First-principles data

formula & system & functional & remark & result \\
\hline
the reaction Al(CH3CH(CH2)CH3)I2* → AlI2* + CH3CH(CH2)CH3* on Al-terminated γ-TiAl(110) & - & optB88-vdW//rev-vdW-DF2 & the same calculation in rev-vdW-DF2 missed its lab check; only an estimate, as no saddle converged & activation energy from the adsorbed reactant 0.27 eV; E$_{TS}$ relative to the gas-phase reactant -1.74 eV \\
dissociation of adsorbed OCHNCH(O)CO into adsorbed OCHNCHCO and O on Cu(111) & - & RPBE//rev-vdW-DF2 & - & activation energy from the adsorbed reactant 1.11 eV \\
*CH2CNCH → *CH2CNC + *H on RuAl(100) (Al-terminated) & - & RPBE//rev-vdW-DF2 & the program warned about an electronic state; the barrier may be far too high, as the path may not begin at the reactant's lowest pose & activation energy from the adsorbed reactant 1.40 eV \\
dissociation of adsorbed CH$_3$I into adsorbed CH$_3$ and I on Mo/N-terminated β-Mo$_2$N(001) & - & RPBE//rev-vdW-DF2 & - & activation energy from the adsorbed reactant 0.34 eV; E$_{TS}$ relative to the gas-phase reactant -0.03 eV \\
dissociation of adsorbed CH$_3$C(CH$_3$)O into adsorbed CH$_3$C(CH$_2$)O and H on the N/Ti-terminated TiN(100) surface & - & RPBE//rev-vdW-DF2 & - & activation energy from the adsorbed reactant 0.91 eV; E$_{TS}$ relative to the gas-phase reactant 0.93 eV \\
the reaction CH3OH* → CH3O* + H* on Rh(211) & - & rev-vdW-DF2 & this method missed its lab check & activation energy from the adsorbed reactant 0.51 eV; E$_{TS}$ relative to the gas-phase reactant -0.31 eV \\
AlH(CH$_3$)$_2$_ads → Al(CH$_3$)$_2$_ads + H_ads on aluminum-terminated Al$_3$Ta(110) & - & r2SCAN+rVV10//rev-vdW-DF2 & the same calculation in rev-vdW-DF2 missed its lab check; the top lies below the separated reactants or products & activation energy from the adsorbed reactant 0.55 eV; E$_{TS}$ relative to the gas-phase reactant -1.41 eV \\
dissociation of adsorbed CH$_3$C(O)CC(CH)O into adsorbed CH$_2$C(O)CC(CH)O and H on Ir(211) & - & optB88-vdW//rev-vdW-DF2 & the same calculation in rev-vdW-DF2 missed its lab check & activation energy from the adsorbed reactant 0.79 eV \\
the reaction SiI3OC(CH3)(CHC(CH3)(O))* → SiI2OC(CH3)(CHC(CH3)(O))* + I* on Si-terminated IrSi(011) (axes b < a < c) & - & rev-vdW-DF2 & this method missed its lab check; a lower, chelated state may have been missed; the barrier may be too low, as DFT didn't follow the whole path & activation energy from the adsorbed reactant 0.35 eV \\
surface decomposition of SiCl$_2$F* to SiCl$_2$* + F* on the Si termination of TiSi$_2$(111) in the C54 phase & - & r2SCAN+rVV10//rev-vdW-DF2 & the same calculation in rev-vdW-DF2 missed its lab check & activation energy from the adsorbed reactant 0.50 eV \\
the reaction Ir(CH2CHCH)* → Ir* + CH2CHCH* on Al/Ir-terminated IrAl(110) & - & RPBE//rev-vdW-DF2 & - & activation energy from the adsorbed reactant 1.46 eV \\
elementary step SiI$_2$N(CH$_3$)$_2$* + * → SiIN(CH$_3$)$_2$* + I* on tetragonal MoSi$_2$(112) with Si termination & - & optB88-vdW//rev-vdW-DF2 & the same calculation in rev-vdW-DF2 missed its lab check; the saddle has no imaginary mode on a rigid slab & activation energy from the adsorbed reactant 0.03 eV \\
PF$_2$_ads → PF_ads + F_ads on silicon-terminated CoSi$_2$(111) & - & optB88-vdW//rev-vdW-DF2 & the same calculation in rev-vdW-DF2 missed its lab check & activation energy from the adsorbed reactant 0.52 eV \\
elementary step cyclo[C(CH(CH$_2$)$_2$)CCHC(CH$_3$)(O)CCH]* -> cyclo[C(CH(CH)(CH$_2$))CCHC(CH$_3$)(O)CCH]* + H* on the Ru(10-15) surface & - & optB88-vdW//rev-vdW-DF2 & the same calculation in rev-vdW-DF2 missed its lab check & activation energy from the adsorbed reactant 0.49 eV \\
the reaction N(CH3)2* → CH3NCH2* + H* on Al/Sc-terminated Al3Sc(111) & - & optB88-vdW//rev-vdW-DF2 & the same calculation in rev-vdW-DF2 missed its lab check & activation energy from the adsorbed reactant 0.81 eV \\
decomposition CH$_2$C* → CHC* + H* over MnP-structured RhSi (011), Si termination, axes b < a < c & - & rev-vdW-DF2 & this method missed its lab check & activation energy from the adsorbed reactant 1.13 eV \\
the reaction SiBr3N(CH3)2* → N(CH3)2* + SiBr3* on Si-terminated TaSi2(10-12) & - & RPBE//rev-vdW-DF2 & the reactant is unbound in this method, so this means little & activation energy from the adsorbed reactant 1.29 eV \\
elementary step SiH$_2$CH$_3$* + * → SiHCH$_3$* + H* on tetragonal WSi$_2$(112) with Si termination & - & RPBE//rev-vdW-DF2 & the saddle has no imaginary mode on a rigid slab & activation energy from the adsorbed reactant 0.46 eV \\
dissociation step cyclo[CH$_2$CH$_2$CHCHCH]_ads → CpH_ads + H_ads on the Mo$_3$Si(110) slab terminated by Si & - & RPBE//rev-vdW-DF2 & - & activation energy from the adsorbed reactant 1.06 eV \\
CH3NCHC(CH2)O* -> CH3NCC(CH2)O* + H* on δ-Ni2Si(100) with Ni termination, in the b < a < c setting & - & rev-vdW-DF2 & this method missed its lab check & activation energy from the adsorbed reactant 0.94 eV \\
*AlCl4 → *AlCl3 + *Cl on theta-CuAl2(001) (Al-terminated) & - & r2SCAN+rVV10//rev-vdW-DF2 & the same calculation in rev-vdW-DF2 missed its lab check & activation energy from the adsorbed reactant 0.13 eV \\
formation of MoO* and (CH$_3$)$_3$CN* from MoO((CH$_3$)$_3$CN)* on the (321)-oriented Mo surface & - & r2SCAN+rVV10//rev-vdW-DF2 & the same calculation in rev-vdW-DF2 missed its lab check & activation energy from the adsorbed reactant 0.85 eV \\
dissociation of adsorbed AlHI$_2$ into adsorbed AlHI and I on the Al/Ni-terminated NiAl(110) surface & - & optB88-vdW//rev-vdW-DF2 & the same calculation in rev-vdW-DF2 missed its lab check & activation energy from the adsorbed reactant 0.12 eV; E$_{TS}$ relative to the gas-phase reactant -2.00 eV \\
SiCl$_3$CH$_3$_ads → CH$_3$_ads + SiCl$_3$_ads step on the Ru/Si-terminated surface of CsCl-type RuSi(110) & - & RPBE//rev-vdW-DF2 & DFT didn't follow the whole path; an earlier saddle may be higher; further bonds break past the saddle; the reactant is unbound in this method, so this means little & activation energy from the adsorbed reactant 1.25 eV \\
the reaction CH2C(CH2)N* → CH2CN* + CH2* on Ni/Si-terminated NiSi(111) precovered with 13.0 Si per nm² & 1.16 nm² cell & rev-vdW-DF2 & this method missed its lab check on clean surfaces' barriers; the surface itself rearranges & activation energy from the adsorbed reactant 2.49 eV; activation energy of the reverse reaction from the separately adsorbed products 2.35 eV; ΔE$_a$,app (covered − clean), with gas-phase reference states 0.90 eV \\
Al(CH$_3$)F(ads) → AlF(ads) + CH$_3$(ads) on mixed-terminated (Al/Co) CoAl(110) & - & optB88-vdW//rev-vdW-DF2 & the same calculation in rev-vdW-DF2 missed its lab check & activation energy from the adsorbed reactant 0.35 eV \\
CHNH(ads) → CH(ads) + NH(ads) on mixed-terminated (Si/Ti) Ti$_5$Si$_3$(0001) & - & r2SCAN+rVV10//rev-vdW-DF2 & the same calculation in rev-vdW-DF2 missed its lab check; run without spin, with rev-vdW-DF2's change with spin added; the program warned about an electronic state & activation energy from the adsorbed reactant 1.04 eV \\
Co–O bond scission in CoO(Me-amd)* to form Co(Me-amd)* and O* on Co(0001) & Me-amd: N,N'-dimethylacetamidinate & rev-vdW-DF2 & this method missed its lab check & activation energy from the adsorbed reactant 0.94 eV \\
loss of H from cyclo[CH$_2$CHCHCHCHCH](a) to yield C$_6$H$_6$(a) + H(a) on W(110) & - & RPBE//rev-vdW-DF2 & - & activation energy from the adsorbed reactant 0.09 eV \\
surface reaction Pt(CH$_3$)$_2$(CO)(a) → Pt(CH$_3$)$_2$(a) + CO(a) over Si-terminated PtSi(011) (axes b < a < c) & - & r2SCAN+rVV10//rev-vdW-DF2 & the same calculation in rev-vdW-DF2 missed its lab check & activation energy from the adsorbed reactant 0.38 eV \\
SiH$_2$N(CH$_3$)$_2$* → N(CH$_3$)$_2$* + SiH$_2$* on the Si-terminated ZrSi$_2$(021) surface (c < a < b) & - & rev-vdW-DF2 & this method missed its lab check & activation energy from the adsorbed reactant 0.40 eV \\
reaction Ni(CH3N(CH3)CH2C(CH3)O)(dmap)* → Ni(dmap)* + CH3N(CH3)CH2C(CH3)O* on Si-terminated NiSi2(111) & dmap: 1-dimethylamino-2-propoxide & RPBE//rev-vdW-DF2 & - & activation energy from the adsorbed reactant 0.40 eV \\